Simulation summary

gas-phase reaction HfCl4 + Si(OCH3)(OSiH3)3 → Hf(CH3O)Cl3 + SiCl(OSiH3)3, second reactant: a molecular model of a methoxy group; surface modeled: silica | ωB97M-V//ωB97X-D3(BJ) (remark: not checked against measurements; the saddle lies below the separated products; another of the model's groups binds in the highest saddle, which may lie too low) | activation enthalpy at 298 K (from separated reactants, singlet path) -8.2 kJ/mol